When In2Cs3Cl9 (R-3c) is calculated with r²SCAN+rVV10, the one-dimensional rms displacement of Cs atoms at 298 K is 0.161 Å, the one-dimensional rms displacement of In atoms at 298 K is 0.129 Å and the one-dimensional rms displacement of Cl atoms at 298 K is 0.153 Å.
When AuRb3Si4 (Pmmn) (temperature: 300 K) is calculated with DFT (r2SCAN), the cubic force at classical thermal amplitudes (% of harmonic) is 22, the four-phonon share of heat-carrying phonon scattering in per cent is 16 and the Wigner coherence term as a percentage of total κL is 12.